Simulation summary

With MEAM (force field), we obtain for Si5C [I-4m2] (at 5 GPa) an atomic volume of 16.1 A^3/atom.
With HSE06, we obtain for BiAuTe2 [R-3m] a ρ of 6.980 g/cm3, a mean nearest-neighbor separation of 2.705 Å, a lattice parameter a of 4.670 Å, a lattice constant c of 24.99 Å and a mean distance d_avg of the 6 nearest atoms from the Bi site of 3.137 Å.